Crystal; Symmetry; Case; Theory; Remark; Result; experimental value
PbBi2ZrO6; R32; -; PBE; doubtful: it includes the strain energy of another functional's geometry; heat of formation -1.55 eV atom⁻¹; -
Ge₂ZnO₃; C2/m; -; LAK; -; directionally averaged hole effective mass (harmonic mean) 1.419 mₑ; -
MoReS2Te2; Imm2; -; r2SCAN; -; "a 7.025 Å; unit cell dimension b 7.349 Å; lattice parameter c 10.31 Å; calculated density 7.505 g/cm³; mean NN distance 2.494 Å; shortest Re–neighbor distance in the first coordination shell 2.342 Å"; -
Y2PdCdSn4; P4/mmm; -; PET-OMat-S (machine-learned potential); -; bulk modulus B_0 65 GPa; -
In2AsSb; P-4m2; -; r2SCAN; doubtful; "C44 29.87 GPa; Poisson's ratio (Voigt–Reuss–Hill average) 0.319; estimated Vickers hardness (empirical correlation) 3.081 GPa; longitudinal sound velocity v_l (polycrystalline) 3.714 km/s; aggregate shear-wave velocity V_S 1.915 km/s; Θ_D (elastic) 201.5 K"; -
ZnSnSeTe; R3m; -; PET-OMat-S (machine-learned potential); -; lowest zone-center optical phonon frequency (negative if imaginary) 16.80 cm⁻¹; -
α-GaN; -; -; WC; -; theoretical direct gap E_g,dir 1.718 eV; band gap 3.44 eV (wurtzite, 300 K)
HfZr₃C₂Ge₂; Cmm2; -; r2SCAN; -; "calculated density 6.147 g/cm³; mean NN distance 2.236 Å; a 7.040 Å; unit cell dimension b 7.380 Å; lattice parameter c 6.462 Å; mean bond length between the Hf site and its 4 nearest neighbours 2.419 Å"; -
KMnH₃; Pm3̄m; using the RbMnH₃ cell parameters; PBEsol; -; bulk modulus B_0 34 GPa; -
SrCaTi₂O₆; I4̄2m; (001) biaxial strain, ε_∥ = -3.6%, ε_⊥ = 0; r²SCAN+D3(BJ)-ATM; -; "lowest zone-center optical phonon frequency (negative if imaginary) 83.86 cm⁻¹; direction-averaged optical dielectric constant 5.598; directionally averaged long-wavelength refractive index 2.366; refractive index difference n_e − n_o -0.020"; -
CoCu; C2/m; uniaxially strained by -1.6% along [100]; PBE; -; "distance from Cu to its farthest first-shell neighbor 2.726 Å; mean ε_trans 0.730 %"; -
TaWCN; Cm; -; LDA; -; total DOS at the Fermi energy 0.099 states/eV per atom; -